We ran MACE-MPA-0 (machine-learned potential) on In2LuAlS6 (No. 146) (remark: without LO-TO splitting) and found that its highest phonon wavenumber at q = 0 (without LO–TO splitting) is 325 cm⁻¹.